Within HSE06, GaAlO3 (space group #194) is found to have an E_form of -2.50 eV/atom.
ScIr3B4 (space group #176) was studied in PBE, where its theoretical density equals 12.70 g/cm^3, its energy relative to competing phases equals -69 meV atom⁻¹, its E_coh equals 6.97 eV/atom and its density of states at the Fermi level equals 0.12 per eV per atom.
YbCuP (space group #109) was studied in r2SCAN, where its theoretical density equals 8.40 g/cm^3, its energy relative to competing phases equals 25 meV atom⁻¹, its E_coh equals 4.12 eV/atom and its density of states at the Fermi level equals 1.28 per eV per atom.
Within r2SCAN, Na3CaZnFe3O8 (space group #81) is found to have an E_form of -1.90 eV/atom.